Simulation summary

r2SCAN predicts that Sc2NiZnC [No. 123] has an abs. cross section per particle volume (small sphere in water, 400–700 nm) of 19 μm²/μm³ and an abs. cross section per particle volume (small sphere in water, 700–1350 nm) of 9.8 μm²/μm³.
r2SCAN predicts that Au4In2Sn [R-3m] has an abs. cross section per particle volume (small sphere in water, 400–700 nm) of 9.7 μm²/μm³ and an abs. cross section per particle volume (small sphere in water, 700–1350 nm) of 1.8 μm²/μm³.
r2SCAN+rVV10 predicts that TaPdTe5 [No. 63] has an abs. cross section per particle volume (small sphere in water, 400–700 nm) of 18 μm²/μm³ and an abs. cross section per particle volume (small sphere in water, 700–1350 nm) of 5.6 μm²/μm³.
r2SCAN gives Li3Pt2As [I41/amd] an abs. cross section per particle volume (small sphere in water, 400–700 nm) of 14 μm²/μm³ and an abs. cross section per particle volume (small sphere in water, 700–1350 nm) of 6.2 μm²/μm³.
r2SCAN predicts that Sr2Mg4InGe3 [No. 115] has an abs. cross section per particle volume (small sphere in water, 400–700 nm) of 11 μm²/μm³ and an abs. cross section per particle volume (small sphere in water, 700–1350 nm) of 8.0 μm²/μm³.
r2SCAN predicts that YSc2Se4 [No. 10] has an abs. cross section per particle volume (small sphere in water, 400–700 nm) of 5.0 μm²/μm³ and an abs. cross section per particle volume (small sphere in water, 700–1350 nm) of 14 μm²/μm³.
r2SCAN predicts that Mo5Cr3 [Cmmm] has an abs. cross section per particle volume (small sphere in water, 400–700 nm) of 8.1 μm²/μm³ and an abs. cross section per particle volume (small sphere in water, 700–1350 nm) of 3.2 μm²/μm³.
r2SCAN predicts that TiTa5C6 [No. 12] has an abs. cross section per particle volume (small sphere in water, 400–700 nm) of 24 μm²/μm³ and an abs. cross section per particle volume (small sphere in water, 700–1350 nm) of 5.5 μm²/μm³.
r2SCAN predicts that L12 Pu3Ga has an abs. cross section per particle volume (small sphere in water, 400–700 nm) of 13 μm²/μm³ and an abs. cross section per particle volume (small sphere in water, 700–1350 nm) of 3.5 μm²/μm³.
r2SCAN predicts that V5W4Rh [No. 123] has an abs. cross section per particle volume (small sphere in water, 400–700 nm) of 11 μm²/μm³ and an abs. cross section per particle volume (small sphere in water, 700–1350 nm) of 3.3 μm²/μm³.
r2SCAN gives Sc8Ge3SiTe4 [R-3m] an abs. cross section per particle volume (small sphere in water, 400–700 nm) of 14 μm²/μm³ and an abs. cross section per particle volume (small sphere in water, 700–1350 nm) of 4.6 μm²/μm³.
r2SCAN predicts that BaPt4B [No. 191] has an abs. cross section per particle volume (small sphere in water, 400–700 nm) of 15 μm²/μm³ and an abs. cross section per particle volume (small sphere in water, 700–1350 nm) of 4.7 μm²/μm³.
r2SCAN+rVV10 predicts that InSnSb [No. 156] has an abs. cross section per particle volume (small sphere in water, 400–700 nm) of 7.1 μm²/μm³ and an abs. cross section per particle volume (small sphere in water, 700–1350 nm) of 1.8 μm²/μm³.
r2SCAN predicts that Rh3GaAl2 [No. 123] has an abs. cross section per particle volume (small sphere in water, 400–700 nm) of 16 μm²/μm³ and an abs. cross section per particle volume (small sphere in water, 700–1350 nm) of 7.5 μm²/μm³.
r2SCAN gives Zr8In [No. 139] an abs. cross section per particle volume (small sphere in water, 400–700 nm) of 15 μm²/μm³ and an abs. cross section per particle volume (small sphere in water, 700–1350 nm) of 4.2 μm²/μm³.
r2SCAN predicts that BaCa [Pmma] has an abs. cross section per particle volume (small sphere in water, 400–700 nm) of 46 μm²/μm³ and an abs. cross section per particle volume (small sphere in water, 700–1350 nm) of 9.6 μm²/μm³.
r2SCAN+rVV10 predicts that RhBi3 [No. 62] has an abs. cross section per particle volume (small sphere in water, 400–700 nm) of 11 μm²/μm³ and an abs. cross section per particle volume (small sphere in water, 700–1350 nm) of 4.1 μm²/μm³.
r2SCAN gives Mo2Rh3Ir3 [No. 38] an abs. cross section per particle volume (small sphere in water, 400–700 nm) of 5.6 μm²/μm³ and an abs. cross section per particle volume (small sphere in water, 700–1350 nm) of 2.8 μm²/μm³.
r2SCAN gives MgZr6In [No. 200] an abs. cross section per particle volume (small sphere in water, 400–700 nm) of 17 μm²/μm³ and an abs. cross section per particle volume (small sphere in water, 700–1350 nm) of 3.9 μm²/μm³.
r2SCAN gives Ca2Au5Ge2 [No. 123] an abs. cross section per particle volume (small sphere in water, 400–700 nm) of 18 μm²/μm³ and an abs. cross section per particle volume (small sphere in water, 700–1350 nm) of 5.0 μm²/μm³.
r2SCAN+rVV10 gives Ca2LaSe3 [No. 71] an abs. cross section per particle volume (small sphere in water, 400–700 nm) of 5.1 μm²/μm³ and an abs. cross section per particle volume (small sphere in water, 700–1350 nm) of 25 μm²/μm³.
r2SCAN predicts that CuGaAl2 [No. 63] has an abs. cross section per particle volume (small sphere in water, 400–700 nm) of 5.9 μm²/μm³ and an abs. cross section per particle volume (small sphere in water, 700–1350 nm) of 1.9 μm²/μm³.
r2SCAN predicts that ScZrRh [No. 63] has an abs. cross section per particle volume (small sphere in water, 400–700 nm) of 17 μm²/μm³ and an abs. cross section per particle volume (small sphere in water, 700–1350 nm) of 4.3 μm²/μm³.
r2SCAN gives WCr4Ga [F-43m] an abs. cross section per particle volume (small sphere in water, 400–700 nm) of 8.9 μm²/μm³ and an abs. cross section per particle volume (small sphere in water, 700–1350 nm) of 2.1 μm²/μm³.
r2SCAN gives MgZr3O [No. 63] an abs. cross section per particle volume (small sphere in water, 400–700 nm) of 16 μm²/μm³ and an abs. cross section per particle volume (small sphere in water, 700–1350 nm) of 4.7 μm²/μm³.
r2SCAN gives Sr2CuAu6Sn [No. 12] an abs. cross section per particle volume (small sphere in water, 400–700 nm) of 26 μm²/μm³ and an abs. cross section per particle volume (small sphere in water, 700–1350 nm) of 4.5 μm²/μm³.
r2SCAN predicts that NiCu5Al6 [No. 65] has an abs. cross section per particle volume (small sphere in water, 400–700 nm) of 10 μm²/μm³ and an abs. cross section per particle volume (small sphere in water, 700–1350 nm) of 3.4 μm²/μm³.
r2SCAN gives Y3SbS2 [No. 164] an abs. cross section per particle volume (small sphere in water, 400–700 nm) of 26 μm²/μm³ and an abs. cross section per particle volume (small sphere in water, 700–1350 nm) of 13 μm²/μm³.
r2SCAN gives YNiRh2Si2 [No. 74] an abs. cross section per particle volume (small sphere in water, 400–700 nm) of 16 μm²/μm³ and an abs. cross section per particle volume (small sphere in water, 700–1350 nm) of 5.1 μm²/μm³.
r2SCAN predicts that ThRuGa2 [No. 11] has an abs. cross section per particle volume (small sphere in water, 400–700 nm) of 10 μm²/μm³ and an abs. cross section per particle volume (small sphere in water, 700–1350 nm) of 4.2 μm²/μm³.
r2SCAN+rVV10 predicts that GeAs3 [No. 166] has an abs. cross section per particle volume (small sphere in water, 400–700 nm) of 7.4 μm²/μm³ and an abs. cross section per particle volume (small sphere in water, 700–1350 nm) of 7.5 μm²/μm³.
r2SCAN gives Ca2Mg3Zn4 [No. 12] an abs. cross section per particle volume (small sphere in water, 400–700 nm) of 18 μm²/μm³ and an abs. cross section per particle volume (small sphere in water, 700–1350 nm) of 2.7 μm²/μm³.